Calculations on Ca4NiO6 (calcium nickel oxide) (No. 167) with PBEsol yield an elastic constant C33 of 254.5 GPa, an elastic constant C44 of 68.50 GPa, a Poisson's ratio (Hill average) of 0.267, a longitudinal speed of sound in a polycrystal of 7.289 km/s, a transverse speed of sound in a polycrystal of 4.112 km/s and an elastic Debye temperature of 596.7 K.

With PBEsol, we obtain for Mg2TaS3 (magnesium tantalum sulfide) (No. 164) an elastic constant C33 of 161.6 GPa, an elastic constant C44 of 76.40 GPa, a Poisson's ratio (Hill average) of 0.275, a longitudinal speed of sound in a polycrystal of 5.759 km/s, a transverse speed of sound in a polycrystal of 3.206 km/s and an elastic Debye temperature of 419.1 K.

Calculations on Na2K2PoS (No. 129) with PBEsol yield an elastic constant C33 of 33.11 GPa, an elastic constant C44 of 8.38 GPa, a Poisson's ratio (Hill average) of 0.289, a longitudinal speed of sound in a polycrystal of 3.135 km/s, a transverse speed of sound in a polycrystal of 1.707 km/s and an elastic Debye temperature of 180.7 K.

With PBEsol, we obtain for Ba2ZrO2Se2 (I4/mmm) (on the lattice of Sr2ZrO2Se2) an elastic constant C33 of 159.2 GPa, an elastic constant C44 of 26.20 GPa, a Poisson's ratio (Hill average) of 0.293, a longitudinal speed of sound in a polycrystal of 5.200 km/s, a transverse speed of sound in a polycrystal of 2.813 km/s and an elastic Debye temperature of 344.6 K.

Calculations on Co2Al2Si (cobalt aluminum silicide) (No. 164) with PBEsol yield an elastic constant C33 of 311.6 GPa, an elastic constant C44 of 113.9 GPa, a Poisson's ratio (Hill average) of 0.257, a longitudinal speed of sound in a polycrystal of 7.636 km/s, a transverse speed of sound in a polycrystal of 4.370 km/s and an elastic Debye temperature of 620.5 K.

With PBEsol, we obtain for the Ti-Ta-Re compound TiTa4Re5 (No. 123) (lattice parameters set to TiTa4Mn5 values) an elastic constant C33 of 801.6 GPa, an elastic constant C44 of 200.7 GPa, a Poisson's ratio (Hill average) of 0.316, a longitudinal speed of sound in a polycrystal of 6.122 km/s, a transverse speed of sound in a polycrystal of 3.178 km/s and an elastic Debye temperature of 443.1 K.

Calculations on In3Au2Co2Sb3 (P3m1) with HSE06 yield an elastic constant C33 of 107.3 GPa, an elastic constant C44 of 28.09 GPa, a Poisson's ratio (Hill average) of 0.374, a longitudinal speed of sound in a polycrystal of 3.529 km/s, a transverse speed of sound in a polycrystal of 1.584 km/s and an elastic Debye temperature of 193.4 K.

Calculations on GaAlCo2Fe2Ti2 (No. 115) with r2SCAN yield an elastic constant C33 of 392.8 GPa, an elastic constant C44 of 147.6 GPa, a Poisson's ratio (Hill average) of 0.223, a longitudinal speed of sound in a polycrystal of 7.391 km/s, a transverse speed of sound in a polycrystal of 4.415 km/s and an elastic Debye temperature of 636.4 K.

Calculations on the Mo-Al-Sn compound Mo4AlSn (No. 97) with PBEsol yield an elastic constant C33 of 301.9 GPa, an elastic constant C44 of 76.47 GPa and a Poisson's ratio (Hill average) of 0.394.

With r2SCAN+D3(BJ), we obtain for W2NbS5Te (P3m1) an elastic constant C33 of 54.59 GPa, an elastic constant C44 of 14.40 GPa and a Poisson's ratio (Hill average) of 0.234.

Calculations on KHI2 (No. 166) with HSE06 yield an elastic constant C33 of 17.33 GPa, an elastic constant C44 of 0.96 GPa, a Poisson's ratio (Hill average) of 0.419, a longitudinal speed of sound in a polycrystal of 1.864 km/s and a hole mass (harmonic mean over directions) of 1.017 m_e.

With PBEsol, we obtain for the Pd-Cu compound Pd5Cu4 (No. 139) an elastic constant C33 of 216.8 GPa, an elastic constant C44 of 93.22 GPa, a Poisson's ratio (Hill average) of 0.365, a longitudinal speed of sound in a polycrystal of 4.891 km/s, a transverse speed of sound in a polycrystal of 2.257 km/s and an elastic Debye temperature of 320.0 K.

Calculations on the La-Rh-Cd compound La2Rh3Cd (No. 166) (lattice parameters set to La2Rh3Zn values) with PBEsol yield an elastic constant C33 of 299.6 GPa, an elastic constant C44 of 44.92 GPa, a Poisson's ratio (Hill average) of 0.358, a longitudinal speed of sound in a polycrystal of 4.641 km/s, a transverse speed of sound in a polycrystal of 2.180 km/s and an elastic Debye temperature of 277.2 K.

With r2SCAN, we obtain for NiRbO6I (No. 149) an elastic constant C33 of 64.46 GPa, an elastic constant C44 of 15.61 GPa, a Poisson's ratio (Hill average) of 0.284, a longitudinal speed of sound in a polycrystal of 4.806 km/s, a transverse speed of sound in a polycrystal of 2.639 km/s and an elastic Debye temperature of 353.1 K.

With PBEsol, we obtain for YbAg2P2 (ytterbium silver phosphide) (No. 164) (lattice parameters set to YbZn2P2 values) an elastic constant C33 of 146.1 GPa, an elastic constant C44 of 52.68 GPa, a Poisson's ratio (Hill average) of 0.333, a longitudinal speed of sound in a polycrystal of 4.466 km/s, a transverse speed of sound in a polycrystal of 2.237 km/s and an elastic Debye temperature of 286.0 K.

Calculations on Ti2WP2 (titanium tungsten phosphide) (No. 127) with PBEsol yield an elastic constant C33 of 287.0 GPa, an elastic constant C44 of 129.6 GPa, a Poisson's ratio (Hill average) of 0.262, a longitudinal speed of sound in a polycrystal of 6.515 km/s, a transverse speed of sound in a polycrystal of 3.701 km/s and an elastic Debye temperature of 511.2 K.

With r2SCAN+rVV10, we obtain for Pb2As2S3Po2 (No. 164) an elastic constant C33 of 53.14 GPa, an elastic constant C44 of 22.87 GPa and a Poisson's ratio (Hill average) of 0.277.

Calculations on Li2SiSO6 (No. 146) with PBE0+SOC yield an elastic constant C33 of 138.9 GPa, an elastic constant C44 of 23.72 GPa and a Poisson's ratio (Hill average) of 0.255.

With r2SCAN, we obtain for WGe2 (tungsten digermanide) (No. 180) an elastic constant C33 of 376.4 GPa, an elastic constant C44 of 105.2 GPa, a Poisson's ratio (Hill average) of 0.258, a longitudinal speed of sound in a polycrystal of 5.255 km/s, a transverse speed of sound in a polycrystal of 3.003 km/s and an elastic Debye temperature of 402.2 K.

With PBEsol, we obtain for the Sr-Ni-Au compound Sr2NiAu (No. 194) an elastic constant C33 of 30.37 GPa, an elastic constant C44 of 5.70 GPa, a Poisson's ratio (Hill average) of 0.334, a longitudinal speed of sound in a polycrystal of 2.705 km/s, a transverse speed of sound in a polycrystal of 1.351 km/s and an elastic Debye temperature of 143.2 K.

Calculations on TlSrO6I (No. 149) with PBEsol yield an elastic constant C33 of 84.20 GPa, an elastic constant C44 of 34.39 GPa, a Poisson's ratio (Hill average) of 0.318, a longitudinal speed of sound in a polycrystal of 4.520 km/s, a transverse speed of sound in a polycrystal of 2.335 km/s and an elastic Debye temperature of 313.6 K.

With r2SCAN, we obtain for the Ba-Mg-Au compound BaMgAu (No. 129) an elastic constant C33 of 11.14 GPa, an elastic constant C44 of 13.61 GPa, a Poisson's ratio (Hill average) of 0.269, a longitudinal speed of sound in a polycrystal of 2.145 km/s, a transverse speed of sound in a polycrystal of 1.206 km/s and an elastic Debye temperature of 127.8 K.

Calculations on InGaAl5As7 (indium gallium aluminum arsenide) (No. 160) (lattice parameters set to InGaAl5P7 values) with PBEsol yield an elastic constant C33 of 176.9 GPa, an elastic constant C44 of 30.46 GPa, a Poisson's ratio (Hill average) of 0.350, a longitudinal speed of sound in a polycrystal of 5.738 km/s, a transverse speed of sound in a polycrystal of 2.757 km/s and an elastic Debye temperature of 334.2 K.

Calculations on the Ta-Mn-Ni compound Ta5Mn4Ni (No. 123) with PBEsol yield an elastic constant C33 of 359.2 GPa, an elastic constant C44 of 77.08 GPa, a Poisson's ratio (Hill average) of 0.343, a longitudinal speed of sound in a polycrystal of 5.103 km/s, a transverse speed of sound in a polycrystal of 2.493 km/s and an elastic Debye temperature of 346.6 K.